{"compound": "W substituting for Ga near the a-HfO2/a-InGa3Zn2O8 interface", "system": "at a depth of 0.9 Å in amorphous InGa3Zn2O8 from interface 2, 4-fold coordinated by O", "method": "HISS", "remark": "one site in one model; includes a wider rearrangement of the stack", "effective correlation energy U_eff at charge state +1 [eV]": -0.64}
{"compound": "interstitial H atom near the interface of a HfSiO4 layer on Si(001)", "system": "0.1 Å into the Si from interface 2, the lower (001) face of Si against HfSiO4, bonded to 1 O at charge +1, bonded to 1 Si at charge -1", "method": "HSE06", "remark": "one site in one model; its rebonding leaves an atom further out short of a bond; this method missed its lab check", "effective correlation energy U_eff at charge state 0 [eV]": -0.55}
{"compound": "Si interstitial defect near the interface between SiO2 and the underlying Si3N4", "system": "depth 6.6 Å in amorphous Si3N4 measured from interface 2, 4 N bonds in the +4 charge state, 1 H + 2 N + 1 Si bonds in the -2 charge state", "method": "HISS", "remark": "one site in one model; includes a wider rearrangement of the stack; its rebonding leaves an atom further out short of a bond; the defect moves or rebonds away from this site; not converged with the cell's size; the same calculation in HSE06 missed its lab check", "effective correlation energy U_eff at charge state +3 [eV]": -0.77}
{"compound": "interstitial Si near the interface of SiO2 on Si(001) (model 3)", "system": "1.0 Å inside a-SiO2 from interface 1, coordinated by 3 O (q = +2) or by 1 H and 3 Si (q = 0)", "method": "HSE06", "remark": "one site in one model; includes a wider rearrangement of the stack; the defect moves or rebonds away from this site; this method missed its lab check", "effective correlation energy U_eff at charge state +1 [eV]": -1.07}
{"compound": "interstitial H near the HfO2/In-terminated InP(001) interface", "system": "1.3 Å into the InP from interface 2, the lower cation-terminated (001) face of InP against HfO2, bonded to 1 O at charge +1, bonded to 1 Hf + 1 In at charge -1", "method": "r2SCAN", "remark": "one site in one model; its depth differs with its charge; the same calculation in HSE06 missed its lab check", "effective correlation energy U_eff at charge state 0 [eV]": -2.27}
{"compound": "In vacancy near the interface of HfO2 on In-terminated InAs(001)", "system": "site bound to 2 As and 2 O in InAs, 1.0 Å from interface 2, where its lower cation-terminated (001) face meets HfO2", "method": "HSE06", "remark": "one site in one model; the defect moves or rebonds away from this site; this method missed its lab check", "effective correlation energy U_eff at charge state +2 [eV]": -0.53, "effective correlation energy U_eff at charge state +1 [eV]": 0.96, "effective correlation energy U_eff at charge state 0 [eV]": -0.29}
{"compound": "an As vacancy near the interface of pseudomorphic In0.5Al0.5As on In0.5Ga0.5As(001)", "system": "2.2 Å into the In0.5Al0.5As from interface 1, at a site bonded to 2 Al + 2 In", "method": "r2SCAN", "remark": "one site in one model; includes a wider rearrangement of the stack; the same calculation in HSE06 missed its lab check", "effective correlation energy U_eff at charge state -1 [eV]": 0.54}
{"compound": "H interstitial at Si3N4/polar Al0.25Ga0.75N interfaces", "system": "in the amorphous Si3N4 layer adjoining the N face of Al0.25Ga0.75N, (000-1), 5.7 Å away from interface 2, the +1 charge state binding to 1 N, the -1 state to 1 Si", "method": "HSE06", "remark": "one site in one model; its rebonding leaves an atom further out short of a bond; the defect moves or rebonds away from this site; the H stays a proton, with its electrons on the stack's own atoms; its depth differs with its charge; this method missed its lab check", "effective correlation energy U_eff at charge state 0 [eV]": -3.78}
{"compound": "C interstitial near the interface of SiO2 on the (0001) and (000-1) faces of 4H-SiC, model 3", "system": "d = 0.6 Å into a-SiO2 from interface 2, 4H-SiC C face (000-1) against SiO2, charge +2 bonded to 1 C + 1 O, charge -2 bonded to 1 C + 1 H + 1 O + 1 Si", "method": "TASK", "remark": "one site in one model; includes a wider rearrangement of the stack; the defect moves or rebonds away from this site; the same calculation in HSE06 missed its lab check", "effective correlation energy U_eff at charge state 0 [eV]": 3.15, "effective correlation energy U_eff at charge state -1 [eV]": -0.42}
{"compound": "a Si vacancy near the interface of Si3N4 on Si(111)", "system": "1.7 Å into the Si from interface 1, at a site bonded to 4 Si", "method": "TASK", "remark": "one site in one model; the defect moves or rebonds away from this site; the same calculation in HSE06 missed its lab check", "effective correlation energy U_eff at charge state +1 [eV]": -0.99, "effective correlation energy U_eff at charge state 0 [eV]": 3.37, "effective correlation energy U_eff at charge state -1 [eV]": -1.23}
{"compound": "interstitial B near the interface of amorphous SiO2 on amorphous InGaZnO4", "system": "0.6 Å into the amorphous SiO2 from interface 2, bonded to 3 O at charge +3, bonded to 3 O at charge +1", "method": "r2SCAN", "remark": "one site in one model; includes a wider rearrangement of the stack; the defect moves or rebonds away from this site; not converged with the cell's size; an unsure charge correction; the same calculation in HSE06 missed its lab check", "effective correlation energy U_eff at charge state +2 [eV]": -2.73}
{"compound": "interstitial H at the interface between SiO2 and Si0.5Ge0.5(001) strained to the Si lattice", "system": "amorphous SiO2 layer, 0.6 Å away from interface 1, bonded to 2 silicon atom(s) when the charge is +1 and 1 when it is -1", "method": "HISS", "remark": "one site in one model; its rebonding leaves an atom further out short of a bond; the same calculation in HSE06 missed its lab check", "effective correlation energy U_eff at charge state 0 [eV]": -0.07}